First-principles data

With DFT-PBE, we obtain for the (0 0 1) face of ordered Hf₀.₅Ti₀.₅Si₂ (C2/m) (14.5 Å film) an average DOS within approximately ±0.2 eV of the Fermi level of 0.242 states/eV per atom.
With DFT (LDA), we obtain for a sheet of VS2 (P-3m1) (2 layers) an average DOS within approximately ±0.2 eV of the Fermi level of 0.689 states/eV per atom.